Simulation summary

| compound | case | theory | remark | isotropic hyperfine parameter a for ³³S [MHz] | dipolar part T of the ³³S hyperfine tensor (A∥ = A_iso + 2T) [MHz] |
|---|---|---|---|---|---|
| zinc-blende SiGe | S_Si, an ordered alloy, charge +1, spin 1/2, about Td symmetry, nucleus: S with 4 Ge at 2.51 Å, part of the defect, 2.51 Å from the atom with the most spin | DD-PBE0 on HSE06 geometries | the isotropic part lacks core polarization | 344 | 0.00 |